Simulation summary

Within r²SCAN+rVV10, Sn3Sb2Te6 (space group Cmcm) is found to have a net spin moment of 0.0 μ_B/atom.

Fe9Mg3O15N (space group R3m, no. 160) was studied in HSE06, where its average volume per atom equals 11 Å3/atom.

Within r²SCAN, Ba5P2F4 (space group P3m1, no. 156) is found to have a bulk modulus B of 34 GPa.

Within r²SCAN, Sn3AlBa (space group C2/m, no. 12) is found to have a formation energy of -0.4 eV/atom.